SrSnO<sub>3</sub> (Imma), P at the O position (P<sub>O</sub>) (4-fold site), 4.17% P / r2SCAN / total spin moment m<sub>s</sub> of the cell 1 Bohr magnetons / largest local magnetic moment (spin contribution) 0.464 Bohr magnetons
ordered In<sub>0.25</sub>Ga<sub>0.75</sub>Te<sub>0.25</sub>Se<sub>0.75</sub> (P3m1), Bi at the Te position (Bi<sub>Te</sub>), 1 in 4 / HSEsol (remark: doubtful) / total spin moment m<sub>s</sub> of the cell 0.000 Bohr magnetons / largest local magnetic moment (spin contribution) 0.000 Bohr magnetons
Sr3AlO4F (I4/mcm), Ge substituting for Al, 1 in 4 / r2SCAN / total spin moment m<sub>s</sub> of the cell 1.002 Bohr magnetons / largest local magnetic moment (spin contribution) 0.191 Bohr magnetons
BaSr<sub>2</sub>MgSi<sub>2</sub>O<sub>8</sub> (P-3m1), Cl at the O position (Cl<sub>O</sub>) (6-fold site), 1 in 24 / r2SCAN / total spin moment m<sub>s</sub> of the cell 1 Bohr magnetons / largest local magnetic moment (spin contribution) 0.085 Bohr magnetons
Pb<sub>7</sub>S<sub>2</sub>Se<sub>2</sub>Te<sub>3</sub> (C2/m), neutral Li at an interstitial site (Li<sub>i</sub>), 42-atom cell / N12 (remark: doubtful) / total spin moment m<sub>s</sub> of the cell 0.198 Bohr magnetons / largest local magnetic moment (spin contribution) 0.009 Bohr magnetons
ZrSiC2 (P3m1), N substituting for C (site 4 of 8), 12.5% N / PBEsol (remark: doubtful: the moment doesn't fit the electron count, so bands are partly filled on this k-mesh) / total spin moment m<sub>s</sub> of the cell 0.769 Bohr magnetons / largest local magnetic moment (spin contribution) 0.162 Bohr magnetons
Mn<sub>2</sub>CoAl (F-43m), Rh at the Co position (Rh<sub>Co</sub>), 1 in 8 / r2SCAN / total spin moment m<sub>s</sub> of the cell 64 Bohr magnetons / largest local magnetic moment (spin contribution) 3.710 Bohr magnetons
Rb<sub>2</sub>CdSe<sub>2</sub>O<sub>6</sub> (R-3m), Sb at the Se position (Sb<sub>Se</sub>), 1 in 6 / r2SCAN / total spin moment m<sub>s</sub> of the cell 1 Bohr magnetons / largest local magnetic moment (spin contribution) 0.181 Bohr magnetons
Ga2Te5 (I4/m), V substituting for Ga, 1 in 8 / r2SCAN+D3(BJ)-ATM / total spin moment m<sub>s</sub> of the cell 2 Bohr magnetons / largest local magnetic moment (spin contribution) 2.096 Bohr magnetons
MgCd2Sn3O6 (P1), N substituting for O (next to 2 Cd and 2 Sn), 1 in 12 / r2SCAN+D3(BJ) / total spin moment m<sub>s</sub> of the cell 1 Bohr magnetons / largest local magnetic moment (spin contribution) 0.362 Bohr magnetons
K<sub>4</sub>AuCl<sub>3</sub> (Pm-3m), S at the Cl position (S<sub>Cl</sub>), 1 in 12 / LDA / total spin moment m<sub>s</sub> of the cell 1 Bohr magnetons / largest local magnetic moment (spin contribution) 0.781 Bohr magnetons
Ca2CoPt3Si4 (P-4m2), neutral Ca interstitial, 30-atom cell / SOGGA (remark: doubtful) / total spin moment m<sub>s</sub> of the cell 0.568 Bohr magnetons